DFT results

Formula  Symmetry  Theory  Result
cubic Ga₄P₃N  Pm3̄m  r2SCAN  ρ 5.301 g/cm^3; mean distance to the closest neighbouring atom 2.472 angstrom; lattice constant a 4.944 angstrom; mean bond length between the P site and its 6 nearest neighbours 2.472 angstrom
orthorhombic Sc₅As₄Se  Immm  SevenNet-l3i5 (machine-learned potential)  lowest optical-branch frequency at the BZ center (negative for an imaginary mode) 79.76 cm⁻¹